| Crystal | Case | Method | Remark | Result |
|---|---|---|---|---|
| gas-phase reaction SbMe2(OEt) → SbMe2 + OEt | - | ωB97M(2)//PBE0-D3(BJ) | not checked against measurements | bond strength as the dissociation enthalpy at T = 298 K 298.1 kJ mol⁻¹ |
| gas-phase reaction Zn(tBu)2 → Zn(tBu) + tBu | - | ωB97M(2)//PBE0-D3(BJ) | the same calculation in ωB97M-V missed its lab check | bond strength as the dissociation enthalpy at T = 298 K 245.0 kJ mol⁻¹ |
| gas-phase reaction GeCl3(NHMe) → GeCl3 + NHMe | - | PBE0-D3(BJ) | not checked against measurements | bond strength as the dissociation enthalpy at T = 298 K 308.6 kJ mol⁻¹; entropy of reaction at 298 K and 1 bar 174 J/(mol K) |
| gas-phase reaction HfCl3(OH) → HfCl3 + OH | - | ωB97M(2)//PBE0-D3(BJ) | not checked against measurements | bond strength as the dissociation enthalpy at T = 298 K 555.9 kJ mol⁻¹ |
| gas-phase reaction SnF3Cl → SnF3 + Cl | - | r2SCAN-D4//PBE0-D3(BJ) | - | bond strength as the dissociation enthalpy at T = 298 K 343.0 kJ mol⁻¹ |
| the gas-phase reaction Ru(EtCp)Me(CO)2 → Ru(EtCp)Me(CO) + CO | - | CCSD(T)//PBE0-D3(BJ) | - | bond strength as the dissociation enthalpy at T = 298 K 203.5 kJ mol⁻¹ |
| gas-phase reaction Lu(NEt2)3 → Lu(NEt2)2 + NEt2 | - | ωB97M-V//PBE0-D3(BJ) | not checked against measurements | bond strength as the dissociation enthalpy at T = 298 K 362.8 kJ mol⁻¹; Gibbs free energy of reaction at 298 K and 1 bar 302 kJ mol⁻¹; Gibbs free energy of reaction at 500 K and 1 bar 259 kJ mol⁻¹; Gibbs free energy of reaction at 700 K and 1 bar 216 kJ mol⁻¹ |
| gas-phase reaction Ti(NMe2)3(dmae) → Ti(NMe2)3 + dmae | dmae: 2-dimethylaminoethoxo | ωB97M(2)//PBE0-D3(BJ) | not checked against measurements | bond strength as the dissociation enthalpy at T = 298 K 458.2 kJ mol⁻¹ |
| gas-phase reaction PCl2(SH) → PCl2 + SH | - | PBE0-D3(BJ) | not checked against measurements | bond strength as the dissociation enthalpy at T = 298 K 257.1 kJ mol⁻¹; entropy of reaction at 298 K and 1 bar 144 J/(mol K) |
| gas-phase reaction Zr(iPr)Cl3 → ZrCl3 + iPr | - | ωB97M-V//PBE0-D3(BJ) | not checked against measurements | bond strength as the dissociation enthalpy at T = 298 K 258.4 kJ mol⁻¹; Gibbs free energy of reaction at 298 K and 1 bar 206 kJ mol⁻¹; Gibbs free energy of reaction at 500 K and 1 bar 170 kJ mol⁻¹; Gibbs free energy of reaction at 700 K and 1 bar 134 kJ mol⁻¹ |
| gas-phase reaction Ta(NEtMe)5 → Ta(NEtMe)4 + NEtMe | - | ωB97M-V//PBE0-D3(BJ) | not checked against measurements | bond strength as the dissociation enthalpy at T = 298 K 272.9 kJ mol⁻¹; Gibbs free energy of reaction at 298 K and 1 bar 200 kJ mol⁻¹; Gibbs free energy of reaction at 500 K and 1 bar 152 kJ mol⁻¹; Gibbs free energy of reaction at 700 K and 1 bar 105 kJ mol⁻¹ |
| gas-phase reaction TaEt → Ta + Et | - | r2SCAN-D4//PBE0-D3(BJ) | spin-orbit coupling is treated only roughly | bond strength as the dissociation enthalpy at T = 298 K 201.7 kJ mol⁻¹ |
| gas-phase reaction Ge(NH2)2(NMe2)2 → Ge(NH2)2(NMe2) + NMe2 | - | ωB97M(2)//PBE0-D3(BJ) | not checked against measurements | bond strength as the dissociation enthalpy at T = 298 K 318.0 kJ mol⁻¹ |
| gas-phase reaction SnH3(SiH3) → SnH2(SiH3) + H | - | CCSD(T)//PBE0-D3(BJ) | - | bond strength as the dissociation enthalpy at T = 298 K 311.2 kJ mol⁻¹ |
| gas-phase reaction SiH3Br → SiH2Br + H | - | CCSD(T)//PBE0-D3(BJ) | - | bond strength as the dissociation enthalpy at T = 298 K 381.3 kJ mol⁻¹ |
| gas-phase reaction Ge(allyl)Me3 → GeMe3 + allyl | - | r2SCAN-D4//PBE0-D3(BJ) | not checked against measurements | bond strength as the dissociation enthalpy at T = 298 K 240.9 kJ mol⁻¹ |
| the gas-phase reaction GeMe3(NMe2) → GeMe2(NMe2) + Me | - | PBE0-D3(BJ) | - | bond strength as the dissociation enthalpy at T = 298 K 311.4 kJ mol⁻¹; entropy of reaction at 298 K and 1 bar 162 J/(mol K) |
| the gas-phase reaction GeMe3(NEtMe) → GeMe2(NEtMe) + Me | - | ωB97M-V//PBE0-D3(BJ) | - | bond strength as the dissociation enthalpy at T = 298 K 322.4 kJ mol⁻¹; Gibbs free energy of reaction at 298 K and 1 bar 274 kJ mol⁻¹; Gibbs free energy of reaction at 500 K and 1 bar 240 kJ mol⁻¹; Gibbs free energy of reaction at 700 K and 1 bar 207 kJ mol⁻¹ |
| the gas-phase reaction ReEt(CO)5 → Re(CO)5 + Et | - | CCSD(T)//PBE0-D3(BJ) | - | bond strength as the dissociation enthalpy at T = 298 K 226.2 kJ mol⁻¹ |
| gas-phase reaction GaMe → Ga + Me | - | ωB97M-V//PBE0-D3(BJ) | not checked against measurements | bond strength as the dissociation enthalpy at T = 298 K 262.1 kJ mol⁻¹; Gibbs free energy of reaction at 298 K and 1 bar 229 kJ mol⁻¹; Gibbs free energy of reaction at 500 K and 1 bar 205 kJ mol⁻¹; Gibbs free energy of reaction at 700 K and 1 bar 182 kJ mol⁻¹ |
| gas-phase reaction PI → P + I | - | r2SCAN-D4//PBE0-D3(BJ) | - | bond strength as the dissociation enthalpy at T = 298 K 226.3 kJ mol⁻¹ |
| gas-phase reaction Hf(CF3)Cl3 → Hf(CF3)Cl2 + Cl | - | ωB97M-V//PBE0-D3(BJ) | not checked against measurements; a species has a lower, rearranged form | bond strength as the dissociation enthalpy at T = 298 K 521.2 kJ mol⁻¹; Gibbs free energy of reaction at 298 K and 1 bar 473 kJ mol⁻¹; Gibbs free energy of reaction at 500 K and 1 bar 440 kJ mol⁻¹; Gibbs free energy of reaction at 700 K and 1 bar 408 kJ mol⁻¹ |
| gas-phase reaction Co(thd)2 → Co(thd) + thd | thd: 2,2,6,6-tetramethyl-3,5-heptanedionato | ωB97M-V//PBE0-D3(BJ) | not checked against measurements | bond strength as the dissociation enthalpy at T = 298 K 454.2 kJ mol⁻¹; Gibbs free energy of reaction at 298 K and 1 bar 386 kJ mol⁻¹; Gibbs free energy of reaction at 500 K and 1 bar 337 kJ mol⁻¹; Gibbs free energy of reaction at 700 K and 1 bar 288 kJ mol⁻¹ |
| the gas-phase reaction NbF4Br → NbF4 + Br | - | r2SCAN-D4//PBE0-D3(BJ) | not checked against measurements | bond strength as the dissociation enthalpy at T = 298 K 311.1 kJ mol⁻¹ |